r2SCAN+rVV10 run on C₅H₂N₂O₆U [C2/c, monoclinic] finished: number of 6d electrons per uranium atom in filled states = 1.7, VBM-referenced center of mass of the occupied U 6d partial DOS = -3.69 eV, number of 5f electrons per uranium atom in filled states = 2.6, VBM-referenced center of mass of the occupied U 5f partial DOS = -1.81 eV, number of 2p electrons per carbon atom in filled states = 2.3, VBM-referenced center of mass of the occupied C 2p partial DOS = -5.45 eV
r2SCAN+rVV10 run on Rb4La3SbS8 [R-3m] finished: number of 4p electrons per rubidium atom in filled states = 6.0, VBM-referenced center of mass of the occupied Rb 4p partial DOS = -10.44 eV, number of 5d electrons per lanthanum atom in filled states = 1.7, number of 4f electrons per lanthanum atom in filled states = 0.2, VBM-referenced center of mass of the occupied La 4f partial DOS = -1.15 eV, number of 5s electrons per antimony atom in filled states = 1.9